Simulation summary

Within r2SCAN, vacancy-mediated tin diffusion in hexagonal NbB<sub>2</sub> (niobium diboride) [P6/mmm] (substitutional on the Nb site, paired with V_Nb) (remark: not checked against measurements; the ideal crystal is unstable in this method) is found to have a vacancy–solute binding energy, positive for attraction of 0.45 eV.